Calculated properties

[GGA-PBEsol] monoclinic PdPt7Se8 (Pm, No. 6): average distance from Pd to its 4 nearest neighbors = 2.452 Å, average distance from Pt to its 4 nearest neighbors = 2.439 Å